DFT results

[r2SCAN meta-GGA] CsClF [I4/mmm, No. 139]: calculated Eg (direct) = 3.637 eV
[HSE06 hybrid DFT] CoNi5 [Amm2, No. 38] (remark: doubtful: it includes the strain energy of another functional's geometry): ΔHf = -0.01 eV atom⁻¹
[GGA-PBEsol] MoRu2Ni [P4/mmm, No. 123]: bulk modulus K = 304 GPa
[MACE-MPA-0 (machine-learned potential)] HfZr2TiO8 [C222, No. 21], -3% isotropic strain within the (010) plane: total energy per atom referenced to zero strain = 19.17 meV/atom, mean in-plane normal stress in the tension-positive convention = -7.418 GPa
[r2SCAN+SOC] NpRh2Ge2 [I4/mmm, No. 139], +1.5% isotropic strain within the (110) plane: electronic density of states near the Fermi level (within about 0.2 eV) = 0.639 states/eV per atom, maximum local spin moment = 3.760 μB, largest magnitude of the atomic orbital moment μL = 1.564 μB
[HSE06 hybrid DFT] CoRh6Pt [P4/mmm]: electronic density of states near the Fermi level (within about 0.4 eV) = 0.829 states/eV per atom, maximum local spin moment = 2.444 μB
[PET-OMat-S+D3(BJ) (machine-learned potential)] AlSe [P6_3mc, No. 186]: elastic tensor component C44 = 9.17 GPa, Poisson's ratio (Voigt–Reuss–Hill average) = 0.239
[GGA-PBEsol] Zr4N3 [R3m], -0.8% biaxial strain in the (0001) plane (remark: doubtful: the average over energy may be far from the value at the Fermi level itself, and can even change the other way): electronic density of states near the Fermi level (within about 0.2 eV) = 0.602 states/eV per atom
[HSE06 hybrid DFT] AsTe [Fm-3m, No. 225], +0.5% strain applied along the [001] axis: electronic density of states near the Fermi level (within about 0.2 eV) = 0.470 states/eV per atom, average band velocity magnitude at EF = 16.42 10⁵ m/s, total energy per atom referenced to zero strain = 0.176 meV/atom, uniaxial stress σ (positive in tension) = 0.596 GPa
[GGA-PBEsol] Cs3RbCl4 [Im-3m, No. 229] (remark: without LO-TO splitting): highest optical phonon frequency at Γ = 125 cm-1
[vdW-DF2] CeNiSi [P6_3/mmc, No. 194]: ΔHf = -0.70 eV atom⁻¹
[MACE-MPA-0 (machine-learned potential)] MnFe2Pd2Ni7 [Pmm2, No. 25]: atomic volume = 12.1 Å^3/atom
[SevenNet-l3i5 (machine-learned potential)] Ni5CdP [P4/mmm, No. 123]: VRH shear modulus G = 50.53 GPa, Hill-averaged Young's modulus = 137.4 GPa, elastic tensor component C11 = 217.2 GPa, elastic tensor component C12 = 143.2 GPa, elastic tensor component C13 = 128.3 GPa, elastic tensor component C33 = 232.7 GPa
[GGA-PBEsol] Mg2Hg3Zn2Te7 [R3m], -2.25% biaxial strain in the (10-10) plane, other dimensions held: calculated Eg (direct) = 0.195 eV
[r2SCAN meta-GGA] RhCo2Ni [Pmm2] (remark: doubtful: it includes the strain energy of another functional's geometry): ΔHf = 0.00 eV atom⁻¹
[SCAN] Nb2TaMoSe8 [Pmm2, No. 25]: electronic density of states near the Fermi level (within about 0.4 eV) = 0.581 states/eV per atom
[rVV10] InSbSe3 [P3m1]: atomic volume = 27.7 Å^3/atom
[MGGAC] Nb2GaC MAX phase [P63/mmc], +2.4% uniaxial strain along [11-20], other dimensions held: electronic density of states near the Fermi level (within about 0.2 eV) = 0.429 states/eV per atom
[PET-OMat-S (machine-learned potential)] TaWN2 [P-6m2, No. 187], -1.2% isotropic strain within the (0001) plane: atomic volume = 10.5 Å^3/atom
[HSE06 hybrid DFT] Tl4SiGeS10 [P1] (remark: doubtful): orientationally averaged effective hole mass (harmonic average) = 0.947 m₀
[HISS] NiWSe4 [P2/c, No. 13], -0.75% strain applied along the [100] axis: electronic density of states near the Fermi level (within about 0.4 eV) = 0.461 states/eV per atom
[r2SCAN meta-GGA] PbZnS2 [P3m1], at 2 GPa: a-axis lattice constant = 3.850 Å, length of lattice vector c = 7.805 Å, crystallographic density Dx = 5.582 g/cm^3, average distance from each atom to its closest neighbor = 2.432 Å, average of the 4 shortest interatomic distances from the Zn site = 2.335 Å
[GLLB-SC] Tl2PdF3Br [Amm2, No. 38], applied [001]–[100] shear of +4.5%: calculated Eg (direct) = 2.574 eV
[r2SCAN+D3(BJ)] C16H8N2 [P-1], at 2 GPa (remark: without LO-TO splitting): highest optical phonon frequency at Γ = 3229 cm-1